First-principles data

crystal; case; method; remark; quadrupole coupling constant CQ(²⁷Al) [MHz]; Voronoi atomic spin population ρ [electrons]
α-Al2O3; Ge–Mg complex (GeAl–MgAl), charge -1, spin 1/2, about C3 symmetry, nucleus: Al with 6 O at 1.84 to 1.99 Å, 3.5 Å from the atom with the most spin, mean of 3 alike; DD-PBE0 on HSE06 geometries; this charge is never the stable one; 2.31; 0.002